Simulation summary

BN (boron nitride), 2D form, isotropic in-plane strain of +2%
functional: GFN1-xTB (tight binding)
energy relative to the unstrained cell: 23.47 meV/atom
mean in-plane stress, positive in tension: 6.595 N/m

Ba2TiSnO6 [Amm2, orthorhombic], uniaxial [001] strain of -1%
functional: DFT (r2SCAN)
energy relative to the unstrained cell: 1.055 meV/atom
uniaxial stress, positive in tension: -2.189 GPa

Sr2TiMoO6 [I4/m, tetragonal], uniaxial [100] strain of -1.5%
functional: CHGNet 0.3.0 (machine-learned potential)
energy relative to the unstrained cell: 0.817 meV/atom
uniaxial stress, positive in tension: -1.585 GPa

zincblende cadmium sulfide [F-43m, cubic], +2% strain along the [111] axis, no transverse cell relaxation
functional: SevenNet-l3i5 (machine-learned potential)
energy relative to the unstrained cell: 2.726 meV/atom
uniaxial stress, positive in tension: 1.669 GPa

BaSrTi2O6 (BST50) [P4/mmm, tetragonal], uniaxial [001] strain of +0.5%
functional: DFT (PBE)
energy relative to the unstrained cell: 0.201 meV/atom
uniaxial stress, positive in tension: 1.180 GPa

ZrCl (zirconium monochloride), 2D form, isotropic in-plane strain of +1.6%
functional: PET-OMAD-S (machine-learned potential)
energy relative to the unstrained cell: 4.704 meV/atom
mean in-plane stress, positive in tension: 1.853 N/m

Ga4PAsSb2 [Cm, monoclinic], under biaxial strain of -3% in the (001) plane, other dimensions fixed
functional: DFT (PBE)
energy relative to the unstrained cell: 21.04 meV/atom
mean in-plane stress, positive in tension: -4.514 GPa

Bi2Te [P-3m1, trigonal], (0001) in-plane biaxial strain of +1.5%
functional: DFT-LDA
energy relative to the unstrained cell: 1.931 meV/atom
mean in-plane stress, positive in tension: 0.582 GPa

CsYCdSe3 [Cmcm, orthorhombic], +2.4% shear, axes [010] and [001]
functional: MACE-MPA-0+D3(BJ) (machine-learned potential)
energy relative to the unstrained cell: 0.703 meV/atom
shear stress: 0.306 GPa

graphite (C) [P63/mmc], +1% biaxial strain in the (0001) plane
functional: DFT-LDA
energy relative to the unstrained cell: 6.535 meV/atom
mean in-plane stress, positive in tension: 12.54 GPa

WMoO6 [Pm, monoclinic], uniaxial [010] strain of +1.2%
functional: rVV10
energy relative to the unstrained cell: 1.382 meV/atom
uniaxial stress, positive in tension: 2.848 GPa

InGa2P3 [I-4m2], -3.6% uniaxial strain along [100], other dimensions held
functional: MACE-MPA-0 (machine-learned potential)
energy relative to the unstrained cell: 13.01 meV/atom
uniaxial stress, positive in tension: -5.185 GPa

PtCoO2 [R-3m], +1% uniaxial strain along [0001]
functional: PET-OMat-S (machine-learned potential)
energy relative to the unstrained cell: 1.685 meV/atom
uniaxial stress, positive in tension: 5.077 GPa

Ni6GaAl [P4/mmm, tetragonal], (001) in-plane biaxial strain of -1.5%
functional: PET-OMat-S (machine-learned potential)
energy relative to the unstrained cell: 3.451 meV/atom
mean in-plane stress, positive in tension: -3.407 GPa

Sc5AlN6 [C2/m, monoclinic], (001) in-plane biaxial strain of +0.8%
functional: DFT (PBE)
energy relative to the unstrained cell: 1.642 meV/atom
mean in-plane stress, positive in tension: 3.174 GPa

TaNb4VN6 [P-6, hexagonal], uniaxial [1-100] strain of +1%
functional: CHGNet 0.3.0 (machine-learned potential)
energy relative to the unstrained cell: -0.241 meV/atom
uniaxial stress, positive in tension: 0.012 GPa

Y2Sc3N5 [C2/m, monoclinic], (100) in-plane biaxial strain of +2%
functional: PET-MAD-S 1.6+D3(BJ) (machine-learned potential)
energy relative to the unstrained cell: 12.05 meV/atom
mean in-plane stress, positive in tension: 7.428 GPa

GeSi5 [C2/m, monoclinic], +2% strain along the [010] axis, no transverse cell relaxation
functional: GFN1-xTB (tight binding)
energy relative to the unstrained cell: 4.023 meV/atom
uniaxial stress, positive in tension: 2.779 GPa

Fe2Si5 [P4/mmm, tetragonal], (001) in-plane biaxial strain of -1.5%
functional: PET-OMAD-S (machine-learned potential)
energy relative to the unstrained cell: 6.537 meV/atom
mean in-plane stress, positive in tension: -5.600 GPa

ZrNi4As2 [P42/mnm, tetragonal], (001) in-plane biaxial strain of -2%
functional: PET-MAD-S 1.6 (machine-learned potential)
energy relative to the unstrained cell: 7.029 meV/atom
mean in-plane stress, positive in tension: -4.408 GPa

SiGe [Pmma], +1.8% shear strain between [010] and [100]
functional: MACE-MPA-0 (machine-learned potential)
energy relative to the unstrained cell: 0.682 meV/atom
shear stress: 0.559 GPa

rutile HfO2 [P42/mnm], -1.5% biaxial strain in the (001) plane
functional: DFT-LDA
energy relative to the unstrained cell: 6.910 meV/atom
mean in-plane stress, positive in tension: -6.274 GPa

Pb3GeSn2 [Imm2, orthorhombic], (010) in-plane biaxial strain of +3%
functional: DFT (r2SCAN)
remark: doubtful
energy relative to the unstrained cell: 13.62 meV/atom

HfTi3O8 [P-4m2, tetragonal], under biaxial strain of +1% in the (100) plane, other dimensions fixed
functional: GFN1-xTB (tight binding)
energy relative to the unstrained cell: 1.151 meV/atom
mean in-plane stress, positive in tension: 1.695 GPa